## Nb2GaC(10-10)/CdTe(110) stack
r2SCAN+rVV10 results
remark: this method failed a lab check: work of separation
work of separation (WoS): 0.826 J/m²

## R-3m LaCuO2(11-20) on P-1 In4Sn3O12(001)
r2SCAN+rVV10 results
work of separation (WoS): 1.50 J/m²
shortest interatomic distance across the interface: 2.13 Å
dipole-induced potential shift at the interface: -2.05 eV

## Rh(111)/N-terminated δ-MoN-type MoN(11−20)
r2SCAN+rVV10 results
interfacial cleavage energy: 2.53 J/m²
work of adhesion Wad (at most 2γ_metal): 2.53 J/m²
Young's contact angle: 93.1 °
separation between the metal and substrate slabs: 0.993 Å

## CoSi(110)/AlSb(110) stack
r2SCAN+rVV10 results
remark: this method failed a lab check: work of separation
work of separation (WoS): 1.67 J/m²

## Pt(111)/Ni3C(01-12) stack
r2SCAN+rVV10 results
work of separation (WoS): 4.28 J/m²
shortest interatomic distance across the interface: 2.42 Å
ΔΦ (Pt relative to Ni3C): 1.22 eV

## Y2C3(100)/TiN(100) stack
r2SCAN+rVV10 results
work of separation (WoS): 1.23 J/m²
shortest interatomic distance across the interface: 1.95 Å
ΔΦ (Y2C3 relative to TiN): 0.116 eV

## hexagonal CuAlO2(10-10)/SrHCl(001) stack
r2SCAN+rVV10 results
work of separation (WoS): 0.285 J/m²
shortest interatomic distance across the interface: 2.96 Å
dipole-induced potential shift at the interface: 0.0116 eV

## Fdd2 Ba3P4(110) on F-43m GaSb(100)
r2SCAN+rVV10 results
work of separation (WoS): 0.910 J/m²
shortest interatomic distance across the interface: 2.26 Å
dipole-induced potential shift at the interface: -1.97 eV

## P-3m1 La2O3(0001) on P63/m Ca5P3O12F(11-20)
r2SCAN+rVV10 results
work of separation (WoS): 0.930 J/m²
shortest interatomic distance across the interface: 2.17 Å
dipole-induced potential shift at the interface: 0.734 eV

## R-3m RbYS2(11-20) on Fm-3m CaF2(111)
r2SCAN+rVV10 results
work of separation (WoS): 0.527 J/m²
shortest interatomic distance across the interface: 2.24 Å
dipole-induced potential shift at the interface: 0.102 eV

## ZrCl2(0001)/ZrSe2(0001) stack
r2SCAN+rVV10 results
work of separation (WoS): 0.273 J/m²
shortest interatomic distance across the interface: 3.36 Å
dipole-induced potential shift at the interface: -1.19 eV

## HfSi2(010)/bcc W(110) stack, lattice match 3
r2SCAN+rVV10 results
work of separation (WoS): 5.36 J/m²
shortest interatomic distance across the interface: 2.43 Å
ΔΦ (HfSi2 relative to W): -0.599 eV

## GaAs(110)/TlCl(110) stack
r2SCAN+rVV10 results
work of separation (WoS): 0.483 J/m²
shortest interatomic distance across the interface: 2.47 Å
dipole-induced potential shift at the interface: 1.26 eV

## CuMnAs(100)/Ag3PS4(010) stack
r2SCAN+rVV10 results
remark: this method failed a lab check: work of separation
work of separation (WoS): 1.57 J/m²

## Ba2ZnO3(001)/GaAs(100) stack
r2SCAN+rVV10 results
work of separation (WoS): 1.12 J/m²
shortest interatomic distance across the interface: 1.85 Å
dipole-induced potential shift at the interface: -2.19 eV

## Pm-3m Rb3AuO(110) on Fm-3m NaCl(110), fit 2
r2SCAN+rVV10 results
work of separation (WoS): 0.458 J/m²
shortest interatomic distance across the interface: 2.16 Å
dipole-induced potential shift at the interface: -1.44 eV

## InGaN2(010) [wurtzite (10-10)]/TiO2(100) (P42/mnm) stack
r2SCAN+rVV10 results
work of separation (WoS): 1.41 J/m²
shortest interatomic distance across the interface: 1.85 Å
dipole-induced potential shift at the interface: -0.372 eV

## SnS(100)/Sr2Ta2O7(010) stack
r2SCAN+rVV10 results
work of separation (WoS): 0.412 J/m²
shortest interatomic distance across the interface: 2.57 Å
dipole-induced potential shift at the interface: -0.0141 eV

## Cu(111)/ZnAs(001) stack, lattice match 3
r2SCAN+rVV10 results
remark: this method failed a lab check: work of separation
work of separation (WoS): 1.79 J/m²

## P63/mmc La(0001) on P63/mmc MoS2(0001)
r2SCAN+rVV10 results
remark: this method failed a lab check: work of separation
work of separation (WoS): 1.44 J/m²

## Cs2O(0001)/rhombohedral InSe(0001) stack
r2SCAN+rVV10 results
work of separation (WoS): 0.403 J/m²
shortest interatomic distance across the interface: 3.92 Å
dipole-induced potential shift at the interface: -2.35 eV

## Al(100)/La2O2Se(01-11) stack
r2SCAN+rVV10 results
remark: this method failed a lab check: work of separation
work of separation (WoS): 0.834 J/m²

## CaSc2O4(001)/BP(110) stack
r2SCAN+rVV10 results
work of separation (WoS): 1.52 J/m²
shortest interatomic distance across the interface: 1.48 Å
dipole-induced potential shift at the interface: -2.96 eV

## Fd-3m YNi2(110) on P21/m NbSe3(001)
r2SCAN+rVV10 results
work of separation (WoS): 2.37 J/m²
shortest interatomic distance across the interface: 2.25 Å